First-principles data

| Compound | Space group | Theory | Result | measured |
|---|---|---|---|---|
| germanium-III | - | DFT-PBEsol | mass per unit volume 5.925 g/cc; mean distance to the closest neighbouring atom 2.482 Å; a-axis length 5.928 Å; lattice parameter c 6.951 Å; shortest Ge–X distance (X any atom) 2.482 Å | density 5880 kg/m³, or 5.88 g/cm³ (γ, tP12, metastable, decompressed from high pressure), a = 5.93, c = 6.98 Å (st12) |
| BaPbF2Cl2 | R-3m | DFT-PBE | mass per unit volume 4.655 g/cc; mean distance to the closest neighbouring atom 2.843 Å; a-axis length 4.441 Å; lattice parameter c 28.41 Å; average distance from the Pb site to its 6 nearest neighbors 2.677 Å | - |
| CdIn2 | Fm-3m | DFT-PBE | mass per unit volume 6.601 g/cc; mean distance to the closest neighbouring atom 3.035 Å; a-axis length 7.008 Å; average distance from the Cd site to its 8 nearest neighbors 3.035 Å | - |
| ordered Mg₁.₅Cd₁.₅As₂ | P4̄2m, No. 111 | DFT-PBEsol | mass per unit volume 4.850 g/cc; mean distance to the closest neighbouring atom 2.685 Å; a-axis length 6.275 Å; lattice parameter c 6.172 Å; average distance from the As site to its 6 nearest neighbors 2.703 Å | - |